First-principles data

[HSE06] scandium-doped wurtzite GaN, 41.7% of cation sites, column-ordered along the c direction, relaxed lattice, Ga₂₈Sc₂₀N₄₈ simulation cell, single ferroelectric domain (remark: not checked against measurements): elastic constant C11 = 282 GPa, elastic constant C12 = 143 GPa, elastic constant C13 = 124 GPa, elastic constant C33 = 220 GPa, elastic constant C44 = 82 GPa